First-principles data

We ran r2SCAN+rVV10 on the reaction Si-CH3 + H2 → Si-H + CH4 of one molecule with one Si-CH3 bond in porous organosilicate glass (SiCOH) with two methyl groups to three Si (modelled as Si27C18O45H54) (at one 1.84 Å bond picked for a low transition state, with the attacked Si bonded to 3 O and 1 C, and the leaving C to 3 H and 1 Si at angles of 110°, 111° and 111° to the bond) (remark: not checked against measurements; the glass is a bond-switching model) and found that its energy of the molecule beside the bond before it reacts (relative to the free gas and the empty glass) is -0.05 eV.

When the reaction Si-O + HF → Si-F + H-O of one molecule with one Si-O bond in Si₄₀O₇₀ model of amorphous SiOₓ with x = 1.75 (at one 1.63 Å bond picked as typical, with the attacked Si bonded to 3 O and 1 Si, and the leaving O to 2 Si at an angle of 147° to the bond) is calculated with r2SCAN on r2SCAN+rVV10 geometries (remark: not checked against measurements; the glass is a bond-switching model), the energy of the molecule beside the bond before it reacts (relative to the free gas and the empty glass) is -0.26 eV.

When the reaction Si-N + H2O → Si-OH + H-N of one molecule with one Si-N bond in H-containing amorphous SiOCN (11 at.% H, simulated as Si₄₀O₄₀N₁₈C₁₀H₁₄) (at one 1.73 Å bond picked for a low transition state, with the attacked Si bonded to 2 O, 1 N and 1 C, and the leaving N to 3 Si at angles of 107° and 135° to the bond) is calculated with r2SCAN+rVV10 (remark: not checked against measurements; the glass is a bond-switching model), the energy of the molecule beside the bond before it reacts (relative to the free gas and the empty glass) is -0.53 eV.

We ran rev-vdW-DF2 on r2SCAN+rVV10 geometries on the reaction Si-N + HF → Si-F + H-N of one molecule with one Si-N bond in amorphous SiCN:H dielectric whose H atomic fraction is 39% (represented by Si₃₆N₂₂C₂₈H₅₄) (at one 1.72 Å bond picked as typical, with the attacked Si bonded to 3 N and 1 C, and the leaving N to 1 H and 2 Si at angles of 118° and 128° to the bond) (remark: not checked against measurements; the glass is a bond-switching model) and found that its energy of the molecule beside the bond before it reacts (relative to the free gas and the empty glass) is -0.32 eV.

When the reaction Si-N + CH3OH → Si-OCH3 + H-N of one molecule with one Si-N bond in amorphous Si₄₄N₆₂H₂₆ (a model of SiN:H at 20 at.% H concentration) (at one 1.74 Å bond picked as typical, with the attacked Si bonded to 1 H and 3 N, and the leaving N to 3 Si at angles of 111° and 126° to the bond) is calculated with r2SCAN+rVV10 (remark: not checked against measurements; the glass is a bond-switching model), the energy of the molecule beside the bond before it reacts (relative to the free gas and the empty glass) is 1.34 eV.

When the reaction Si-O + HF → Si-F + H-O of one molecule with one Si-O bond in phosphosilicate glass with one P to eight Si (modelled as Si32P4O74) (at one 1.61 Å bond picked as typical, with the attacked Si bonded to 4 O, and the leaving O to 2 Si at an angle of 162° to the bond) is calculated with rev-vdW-DF2 on r2SCAN+rVV10 geometries (remark: not checked against measurements; the glass is a bond-switching model), the energy of the molecule beside the bond before it reacts (relative to the free gas and the empty glass) is -0.65 eV.

When the reaction Si-C + H2 → Si-H + H-C of one molecule with one Si-C bond in hydrogenated amorphous silicon carbide (SiC:H) with 42% H (modelled as Si40C44H60) (at one 1.89 Å bond picked as typical, with the attacked Si bonded to 4 C, and the leaving C to 2 H and 2 Si at angles of 105°, 107° and 115° to the bond) is calculated with r2SCAN on r2SCAN+rVV10 geometries (remark: not checked against measurements; the glass is a bond-switching model), the energy of the molecule beside the bond before it reacts (relative to the free gas and the empty glass) is 0.06 eV.

When the reaction Si-O + H2O → Si-OH + H-O of one molecule with one Si-O bond in Si₃₂C₁₆O₄₈H₃₂ model of organosilicate glass (SiCOH) in which one bridge in four is CH₂ (at one 1.62 Å bond picked for a low product, with the attacked Si bonded to 4 O, and the leaving O to 2 Si at an angle of 162° to the bond) is calculated with rev-vdW-DF2 on r2SCAN+rVV10 geometries (remark: not checked against measurements; the glass is a bond-switching model), the energy of the molecule beside the bond before it reacts (relative to the free gas and the empty glass) is -0.30 eV.